the gas-phase reaction AuCl(C2Me2) → AuCl + butyne (C2Me2: 2-butyne, butyne: 2-butyne) was studied in ωB97M-V//PBE0-D3(BJ) (remark: this method missed its lab check), where its bond dissociation enthalpy at 298 K equals 188.5 kJ/mol, its Gibbs energy of reaction at 298 K and 1 bar equals 145 kJ/mol, its Gibbs energy of reaction at 500 K and 1 bar equals 114 kJ/mol and its Gibbs energy of reaction at 700 K and 1 bar equals 85 kJ/mol. The (10-10) surface of Be [P63/mmc] (15.7 Å slab, relaxed in the 1×1 cell, cut between atomic planes 1.31 Å apart, for the outermost Be atom) was studied in DFT-r2SCAN, where its outward displacement from the bulk site equals -0.15 Å, its lateral displacement from the bulk site equals 0.00 Å and its shortest Be-Be distance equals 2.169 Å. pseudomorphic Pt on bare TiN(100) was studied in rev-vdW-DF2 (remark: the same calculation in r2SCAN+rVV10 missed its lab check on wetting; the program warned about an electronic state), where its binding energy per atom of the first monolayer against free atoms (positive if bound) equals 5.15 eV. Within r2SCAN+rVV10, one Re atom on free-standing graphene with a six-atom hole (one ring) whose 6 rim atoms are replaced by O (remark: this method missed its lab check; a second code binds it more weakly) is found to have an energy relative to the free atom (at the transition state for passing through) of 0.05 eV.